Calculated properties

PBEsol at r2SCAN's lattice predicts that hydrogen at an interstitial site neighboring vanadium replacing silicon in 4H-SiC (4H, q = 0, Cs symmetry) has a length of the defect's H-C bond of 1.141 Å.